Computed values

DFT-r2SCAN run on amorphous-phase InGaZnO4, O atom (bonded to 2 In and 1 Ga; 2.74 Å from the defect) at an O vacancy (charge +2; the missing O was bonded to 2 Ga and 1 Zn; nearest metals Zn at 1.6 Å, Ga at 2.3 Å, Ga at 2.3 Å, Ga at 2.6 Å and Ga at 3.2 Å) (remark: such values missed their lab check; a learned potential made the glass) finished: quadrupole coupling C_Q of ¹⁷O = 3.95 MHz, field-gradient asymmetry η = 0.63